DFT results

r²SCAN+D3(BJ) run on CdHgZn2S4 in R3m, -4.5% uniaxial strain along [11-20] finished: total energy per atom referenced to zero strain = 9.193 meV per atom, tension-positive uniaxial stress = -2.999 GPa
PBEsol run on Al3NPAs in P3m1, uniaxially strained by +1% along [1-100] finished: total energy per atom referenced to zero strain = 0.304 meV per atom, tension-positive uniaxial stress = 0.718 GPa
PBEsol run on AgCuAl2O4 in P-6m2, biaxially strained by +0.5% in the (0001) plane finished: total energy per atom referenced to zero strain = 0.341 meV per atom, mean in-plane stress σ∥ (positive = tensile) = 1.766 GPa
PET-OMat-S (machine-learned potential) run on B4P3Sb in Amm2, uniaxially strained by +0.75% along [100] finished: total energy per atom referenced to zero strain = 0.618 meV per atom, tension-positive uniaxial stress = 1.968 GPa
vdW-DF-C09 run on cubic cadmium peroxide, (110) in-plane biaxial strain of -3.6%, no out-of-plane cell relaxation finished: total energy per atom referenced to zero strain = 29.82 meV per atom, mean in-plane stress σ∥ (positive = tensile) = -11.52 GPa
MACE-MPA-0 (machine-learned potential) run on B2NP in P3m1, (11-20) in-plane biaxial strain of +3%, no out-of-plane cell relaxation finished: total energy per atom referenced to zero strain = 26.89 meV per atom, mean in-plane stress σ∥ (positive = tensile) = 15.72 GPa
r2SCAN run on BaCu2GeS4 in P3121, +1.6% biaxial strain in the (0001) plane, other dimensions held finished: total energy per atom referenced to zero strain = 4.758 meV per atom, mean in-plane stress σ∥ (positive = tensile) = 2.115 GPa
BEEF-vdW run on Pt3TeS5 in Cm, uniaxially strained by +3% along [010] (remark: doubtful: it relaxed to a cell whose proportions differ from the given one's by over 8%) finished: total energy per atom referenced to zero strain = 7.243 meV per atom, tension-positive uniaxial stress = 3.477 GPa
r2SCAN run on InGa2N3 in Imm2, biaxially strained by -1% in the (100) plane finished: total energy per atom referenced to zero strain = 3.107 meV per atom, mean in-plane stress σ∥ (positive = tensile) = -3.743 GPa
rigid-ion Morse (force field) run on Mg2ZnO3 in Immm, uniaxial ε_[001] = +1.6%, ε⊥ = 0 finished: total energy per atom referenced to zero strain = 2.290 meV per atom, tension-positive uniaxial stress = 4.804 GPa
MACE-MPA-0 (machine-learned potential) run on SrCaZrPbO6 in R3, uniaxially strained by -0.8% along [1-100] finished: total energy per atom referenced to zero strain = 0.456 meV per atom, tension-positive uniaxial stress = -1.249 GPa
SOGGA run on tellurium(IV) oxide (TeO2) in Fdd2, uniaxial ε_[010] = +2%, ε⊥ = 0 (remark: doubtful: it relaxed to a cell whose proportions differ from the given one's by over 8%) finished: total energy per atom referenced to zero strain = 2.401 meV per atom, tension-positive uniaxial stress = 2.816 GPa